Calculated properties

formula & space group & functional & result \\
\hline
AuCu2Sn3 & R-3 & PET-OMat-S (machine-learned potential) & bulk modulus B0 78 GPa \\
cubic tungsten trisulphide (WS3) & Pm-3m & vdW-DF-C09 & calculated band gap 0.0 eV \\